| formula | space group | functional | bulk modulus B0 [GPa] |
|---|---|---|---|
| Ga2Al2AsP3 | Fmm2 | r2SCAN | 85 |
| HfMoN2 | P-6m2 | PBEsol | 314 |
| TiPd2PtSi3Ge | Pm | PET-OMAD-S (machine-learned potential) | 147 |
| Ti2TaVO8 | P1 | SevenNet-l3i5 (machine-learned potential) | 185 |